{"formula": "monoclinic Ga2O3", "case": "N interstitial (N_{i}), neutral charge state, 1 unpaired electron, defect concentration 1 × 10²⁰ cm⁻³", "xc": "HSE06 (partly with r²SCAN force constants) + T-matrix and Boltzmann transport", "remark": "the same calculation in r2SCAN missed its lab check; leaves out scattering by the defect's spin or reorientation; the longest shear waves are probably too slow", "mean phonon-defect scattering rate (1 THz) [ns⁻¹]": 0.24}
{"formula": "SnO2 in non-crystalline form", "case": "reaction Sn-O + NH3 → Sn-NH2 + H-O of one molecule with one Sn-O bond, at one representative 2.12 Å Sn–O bond, attacked Sn coordinated by 6 O, leaving O by 4 Sn at 95°, 100° and 117° to that bond", "xc": "r²SCAN+rVV10", "remark": "this method missed its lab check on reaction energies; a learned potential made the glass; other bonds change too; the search is unsure in glasses with a metal", "reaction energy (from the free gas and the empty glass, negative if favourable) [eV]": 2.03}
{"formula": "α-quartz SiO2", "case": "H interstitial neighboring a Sn dopant on a Si site (H_{i}–Sn_{Si}), net magnetization 1 μB (q = 0), 0 μB (q = -1)", "xc": "HISS", "remark": "it has rearranged away from the named sites; this method missed its lab check", "transition level above valence band (0/-1) [eV]": 5.14, "transition level below conduction band (0/-1) [eV]": 3.83}
{"formula": "near-interface N_O in an a-SiO2/a-InGaZnO4 stack", "case": "distance to interface 1 = 1.3 Å, in a-InGaZnO4, nearest neighbors 1 × Ga, 2 × In", "xc": "r2SCAN", "remark": "one site in one model; the glass itself may hold the carrier; the same calculation in HSE06 missed its lab check", "transition level above valence band of amorphous InGaZnO4 (0/-1) [eV]": 1.31}
{"formula": "rutile TiO2", "case": "H interstitial neighboring a Ga dopant on a Ti site (H_{i}–Ga_{Ti}), charge -1, spin 1/2, about C1 symmetry, nucleus: O with 3 Ti at 1.87 to 2.04 Å, 2.04 Å from the atom with the most spin", "xc": "HSE06", "isotropic ¹⁷O hyperfine coupling a [MHz]": 5.71, "axial ¹⁷O hyperfine coupling b (A∥ = a + 2b) [MHz]": -2.62, "net spin on the atom (in its Voronoi cell) [electrons]": 0.015, "net s spin on the atom (in its PAW sphere) [electrons]": -0.001, "net p spin on the atom (in its PAW sphere) [electrons]": -0.007}
{"formula": "HfC", "sg": "Fm-3m", "case": "Al migration by the interstitial mechanism", "xc": "r2SCAN", "Bader charge of Al (at the transition state) [e]": 2.02, "magnetic moment of Al (at the transition state) [μB]": 0, "relaxation volume (at the transition state) [Å³]": 20.1, "shortest Al-C distance (at the transition state) [Å]": 1.83, "shortest Al-Hf distance (at the transition state) [Å]": 2.23}
{"formula": "HfZrO4", "sg": "Pc", "case": "La dopant on a Zr site neighboring a F dopant on an O site (LaZr–FO), polar orthorhombic phase, Hf and Zr in alternate (001) planes, charge -1, spin 1/2, on the O site with 1 Hf and 2 Zr at a mean 2.11 Å, about C1 symmetry, nucleus: Zr with 6 O at 2.11 to 2.42 Å and 1 F at 2.17 Å, with the most spin", "xc": "HSE06", "remark": "not checked against measurements; this charge is never the stable one", "quadrupole coupling eQVzz/h of ⁹¹Zr [MHz]": 21.9, "field-gradient asymmetry η": 0.14}
{"formula": "YAG (Y3Al5O12)", "sg": "Ia-3d", "case": "Be dopant on an Al site (BeAl), Wyckoff 24d, CN = 4 (O), d_avg = 1.77 Å", "xc": "DD-RSH-CAM", "remark": "this method missed its lab check", "highest stable charge [e]": 3, "lowest stable charge [e]": -1}
{"formula": "amorphous In-Zn-O with In:Zn = 2:1", "case": "O atom (neighbours In at 2.08 Å (which has 6 O), In at 2.10 Å (5 O), In at 2.14 Å (5 O); 2.88 Å from the defect) at an O vacancy (charge 0; the missing O was bonded to 3 In; nearest metals In at 1.6 Å, In at 2.0 Å, In at 2.3 Å, In at 3.6 Å and In at 3.6 Å), broadening width 1 eV, energies corrected to reproduce the experimental peak in ZnO", "xc": "r²SCAN with half a core hole", "remark": "such values missed their lab check; a learned potential made the glass; it may ionize in a larger cell", "onset of the O K-edge absorption (where the cross-section reaches 0.25 Mb) [eV]": 530.62, "centroid of the O K-edge absorption (over 528 to 548 eV) [eV]": 538.13, "peak energy of the O K-edge absorption (1st of 4 peaks) [eV]": 532.6, "peak energy of the O K-edge absorption (2nd of 4 peaks) [eV]": 536.0, "peak energy of the O K-edge absorption (3rd of 4 peaks) [eV]": 538.7, "peak energy of the O K-edge absorption (4th of 4 peaks) [eV]": 542.0}
{"formula": "gas-phase HfF4 + In(CH3)3 ligand-exchange product complex before dissociation into Hf(CH3)F3 and In(CH3)2F", "case": "spin multiplicity 1", "xc": "ωB97M-V//ωB97X-D3(BJ)", "remark": "not checked against measurements", "enthalpy at 298 K relative to the separated reactants [kJ/mol]": -76.0}
{"formula": "zinc blende SiGe", "case": "Si vacancy neighboring a B dopant on a Si site (VSi–BSi), alloy with ordered site occupancy, spin-only moment 0 μ_B at charge state +1, 1 μ_B at charge state 0", "xc": "r2SCAN", "remark": "the same atoms are lower as another defect; one charge would lose its carrier to a band", "mass-weighted displacement ΔQ between the charge states (+1/0) [amu^½ Å]": 1.99, "largest displacement of an atom between the charge states (+1/0) [Å]": 0.13}
{"formula": "amorphous In-Ga-Zn-O (In:Ga:Zn = 1:1:4)", "case": "Zn atom (bonded to 4 O at 1.95 to 2.04 Å), pristine structure from quench run 5", "xc": "HSE06 on r²SCAN geometries", "remark": "such values missed their lab check; a learned potential made the glass; the sign means little, as η is near 1", "quadrupole coupling C_Q of ⁶⁷Zn [MHz]": -18.3}
{"formula": "interstitial Mn impurity in hydrogenated silicon carbonitride dielectric (amorphous SiCN:H, [H] = 39 at.%)", "case": "total charge +2, E_F halfway between the band edges, sample mean over cells with the metal at each cell's lowest-energy site", "xc": "DD-PBE0 on r²SCAN geometries", "remark": "not checked against measurements; the glass is a bond-switching model; the glass settled further in some cells", "solution energy (against a free Mn atom) [eV]": -0.30}
{"formula": "near-interfacial oxygen vacancy in the GeO2/Ge(001) system", "case": "layer: amorphous GeO2, distance from interface 1: 0.4 Å, bonded atoms: 2 Ge", "xc": "HISS", "remark": "one site in one model; one charge is only metastable; the same calculation in HSE06 missed its lab check", "transition level above valence band of Ge (+1/0) [eV]": -0.21, "transition level above valence band of Ge (0/-1) [eV]": 1.40, "transition level above valence band of Ge (0/-2) [eV]": 1.05}
{"formula": "diffusion of the interstitial H along the (114)[1-10] symmetric tilt grain boundary in C11b MoSi2", "xc": "PBEsol", "remark": "not checked against measurements", "segregation energy from the same defect in bulk MoSi2 (negative if bound) [eV]": -0.85}
{"formula": "Ge", "case": "substitutional Cr atom (CrGe), neutral charge state, spin moment 2 μ_B, defect density 1×10²⁰ cm⁻³", "xc": "HSE06 (partly with r²SCAN force constants) + T-matrix and Boltzmann transport", "remark": "the same calculation in r2SCAN missed its lab check; leaves out scattering by the defect's spin or reorientation; from a small supercell, whose images affect the defect strongly", "mean phonon-defect scattering rate from the force-constant change alone (0.5 THz) [ns⁻¹]": 0.084, "mean phonon-defect scattering rate from the force-constant change alone (1 THz) [ns⁻¹]": 1.7, "mean phonon-defect scattering rate from the force-constant change alone (1.5 THz) [ns⁻¹]": 22, "mean phonon-defect scattering rate from the force-constant change alone (2 THz) [ns⁻¹]": 120, "mean phonon-defect scattering rate from the force-constant change alone (3 THz) [ns⁻¹]": 66, "mean phonon-defect scattering rate from the force-constant change alone (4 THz) [ns⁻¹]": 18}